Computed values

corundum (alumina), point defect H_i, charge +1, atom: O with 1 H at 1.00 Å and 4 Al at 1.93 to 2.19 Å, 1.0 Å from the defect / PBEsol ΔSCF on r2SCAN geometries (remark: such values missed their lab check; r2SCAN's shift here is over 25% off that measured for like bonds) / core-level O 1s binding-energy shift (relative to the perfect crystal): 2.37 eV
beta-silicon nitride, point defect C_i, total spin moment of 1 μB in the -1 charge state and 0 μB in the -2 charge state, with a metastable structure in the -1 charge state / DD-r2SCAN (remark: such barriers missed their lab check, and real ones can be far lower) / Marcus capture barrier (hole capture at charge -2): 0.85 eV
[SnF2(H2O)] (solvent: water), distorted trigonal pyramidal, singlet / B3LYP-D4/C-PCM with no outer waters / O-H bond length of the most positive H: 0.974 Å / zero-point energy: 70.2 kJ/mol / coordination number of Sn: 3
B2H6 adsorbed on bare W(110), coverage 0.88 per nm², reacted: split into BH3 (on W), BH2 (on W) and H (on W), 3 B-H bonds opened / rev-vdW-DF2 (remark: the same calculation in r2SCAN+rVV10 missed its lab check; other products may be lower) / reactive adsorption energy from the gas (negative if exothermic): -3.54 eV
HCOO adsorbed on Mo(110) precovered with 7.1 F per nm², 1.12 nm² cell / r2SCAN+rVV10//rev-vdW-DF2 (remark: the same calculation in rev-vdW-DF2 missed its lab check on clean surfaces; the layer rearranges into a higher form than its reference, and a lower one may exist) / formation energy (against H2O(g), CH4(g) and H2(g)): 0.02 eV / change in adsorption energy from the clean surface (positive if weaker): 0.13 eV
vacuum-separated HfO2 (-111) slab containing 6 cation layers and constructed from the monoclinic structure (space group P21/c), bare, doped with 1 N for O and 1 F for O per 44 Å² cell, dopants in the second cation layer / one-shot HSE06 on r2SCAN+rVV10 orbitals and geometries (remark: not checked against measurements) / solution energy (taking up HF and NH3 and giving off H2O): 1.533 eV per N
interstitial Cu atom located within the sheet of suspended monolayer InSe / dielectric-dependent range-separated hybrid r2SCAN (remark: depends on the cell's size; the same atoms are lower as another defect; such values missed their lab check) / transition level above valence band (0/-1): 2.56 eV / transition level below conduction band (0/-1): 0.62 eV / transition level relative to the vacuum level (0/-1): -4.38 eV
a-InGaZnO4 (cooling rate 3 K/ps), O atom (bonded to 2 Ga and 2 Zn; 3.04 Å from the defect) at interstitial H (charge +1; as a hydroxyl; nearest metals Zn at 2.5 Å, Zn at 2.6 Å, In at 2.7 Å, Zn at 2.9 Å and Zn at 3.0 Å) / r2SCAN (remark: not checked against measurements; a learned potential made the glass; without the cell's charged background, about 0.2 eV higher per unit of positive charge; with the core hole its sign may differ) / initial-state O 1s binding-energy shift (relative to its element's mean in the defect-free film): 0.11 eV / initial-state O 1s binding-energy shift (relative to the same atom without the defect): 0.07 eV